Calculated properties

crystal  symmetry  case  functional  remark  energy of substitution [eV]
Ti₃HfC₂N₂  Pm  Nb on the Ti site (site 3 of 3), 1 out of 12  PET-OMat-S (machine-learned potential)  -  1.1
cinnabar CdTe  P3₁21  P on the Te site, 1 out of 12  PBE+D3(BJ)  doubtful  1.4
Sc4In3N7  C2/m  Sn substituting for In (site 1 of 2), 1 in 6  DFT-PBEsol  doubtful: it includes the strain energy of another functional's geometry  0.8
In₂Ag₉Au  P4/mmm  Cd on the In site, 1 out of 4  MACE-MPA-0 (machine-learned potential)  -  0.0
Al4P3Sb  P1  Si substituting for P (site 2 of 3), 1 in 12  DFT (r2SCAN)  -  2.4
InHF₂  P4/mmm  Zr on the In site, 1 out of 8  DFT-PBEsol  doubtful: it includes the strain energy of another functional's geometry  -4.1
CaCl2-type GeO₂  -  N on the O site, biaxial ε∥ = -1% on (100), doping level 1/16  DFT-PBEsol  -  4.4
Ti₂CN  R3̄m  Pb on the Ti site, 1 out of 14  DFT (LDA)  doubtful: it includes the strain energy of another functional's geometry  9.5
alpha-cristobalite SiO₂  -  B on the Si site, 1 out of 8  MACE-MPA-0 (machine-learned potential)  -  3.7
PdPtSi₂  Pmn2₁  Ni on the Pd site, 1 out of 8  SCAN  doubtful: it includes the strain energy of another functional's geometry  0.2
Ge₇Si₅  P1  Bi on the Ge site (next to 3 Ge and 1 Si), 1 out of 21  DFT (LDA)  doubtful: it includes the strain energy of another functional's geometry  1.4
Ga₅InAs₆  P3m1  Ge on the Ga site (site 2 of 5), 1 out of 20  DFT-PBE  doubtful: it includes the strain energy of another functional's geometry  0.9
NbLaO₄  I4₁/a  Sr on the La site, 1 out of 4  DFT-PBEsol  doubtful: it includes the strain energy of another functional's geometry  3.7
Al₄Te₂SeS  -  As on the S site in a sheet, 1 out of 4  SevenNet-0 (machine-learned potential)  -  1.0
1T-SnSe2  P-3m1  I substituting for Se, 1 in 18  r²SCAN+D3(BJ)  doubtful  0.0
Ge3Si7  Cm  Ga substituting for Si (site 5 of 7), 1 in 21  MS2  doubtful: it includes the strain energy of another functional's geometry  0.6